DFT results

| Compound | Symmetry | Case | Functional | EA [eV] | experiment |
|---|---|---|---|---|---|
| tetragonal SnS2 | I-42d | (110) surface, 8.1 Å slab | MS0 | 4.8 | SnS2 (P-3m1): electron affinity 4.24 eV |